Calculated properties

DFT-r2SCAN predicts that an In atom (bonded to 5 O; to 6 O without the defect; 3.58 Å from the defect) at an O vacancy holding one H (charge +1; as H on metal; the missing O was bonded to 4 Zn; nearest metals Zn at 2.0 Å, Zn at 2.0 Å, Zn at 2.0 Å, Zn at 3.0 Å and Zn at 3.4 Å) in amorphous 1:1:4 indium-gallium-zinc oxide (remark: such values missed their lab check, which had only other elements; a learned potential made the glass) has a C_Q(¹¹⁵In) of -187 MHz and an EFG asymmetry parameter η of 0.71.